monoclinic Y4BeI5 in C2/m, No. 12 by r2SCAN+rVV10 → average Bader volume of Y 18.3 Å^3, average Bader volume of Be 29.7 Å^3, average Bader volume of I 44.3 Å^3
monoclinic K2Bi(CO3)(PO4) in P21/m, No. 11 by r²SCAN → hole eff. mass (b direction) 0.52 m_e, effective hole mass parallel to a 11 m_e